First-principles data

compound, system, theory, result
gaseous As(NEtMe)2(OH), name: bis(ethylmethylamino)(hydroxy)arsine, ωB97X-D3(BJ), Hirshfeld charge of the arsenic atom 0.36 e; least positive Hirshfeld charge on one ethylmethylamido ligand -0.11 e; most positive Hirshfeld charge on one ethylmethylamido ligand -0.08 e; net Hirshfeld charge of the hydroxide ligand -0.17 e
gaseous As(NH2)(OtBu)2, name: aminobis(tert-butoxy)arsine, ωB97X-D3(BJ), Hirshfeld charge of the arsenic atom 0.39 e; Hirshfeld charge of the amido ligand -0.08 e; least positive Hirshfeld charge on one tert-butoxo ligand -0.16 e; most positive Hirshfeld charge on one tert-butoxo ligand -0.14 e